{"formula": "zinc-blende Si0.5Ge0.5", "case": "(110)-oriented surface, 11.9 Å layer with hydrogen surface passivation", "xc": "PBE", "nucleus-to-nucleus film thickness excluding hydrogen atoms [Å]": 9.852, "minimum interatomic distance excluding H atoms [Å]": 2.410}
{"formula": "ordered PbSe0.5Te0.5", "sg": "Cm", "xc": "r2SCAN", "mean nearest-neighbour (NN) distance of selenium for a coordination number of 6 [Å]": 3.118}
{"formula": "Ru", "case": "film with its surfaces parallel to the (0001) planes, thickness ~13 Å, Fe replacing the outermost Ru atoms", "xc": "LDA (VWN)", "total magnetic moment per atom [μB per atom]": 0.78}
{"formula": "SiO2", "case": "film with its surfaces parallel to the (0001) planes, roughly 7 angstroms thick", "xc": "PBEsol", "ionization potential (IP) [eV]": 8.45}
{"formula": "InCl", "sg": "Cmcm", "case": "(001)-oriented surface, 11.2 Å slab", "xc": "PBE", "E_vac − E_CBM [eV]": 3.28}
{"formula": "Nb3Ta3C4N2", "sg": "Pm", "xc": "MACE-MPA-0 (machine-learned potential)", "remark": "doubtful: the cell and its end members may not have kept one structure", "mixing enthalpy with respect to Pm TaNbN2 and Pm TaNbC2 [meV atom⁻¹]": -11.29}
{"formula": "PtCo", "sg": "Pmma", "case": "(001)-oriented surface, 18.2 Å slab", "xc": "AM05", "electron work function [eV]": 5.27}
{"formula": "PbSnSSe", "sg": "P3m1", "xc": "HSE03", "remark": "doubtful: so small a gap may close between the k-points", "theoretical Eg [eV]": 0.04}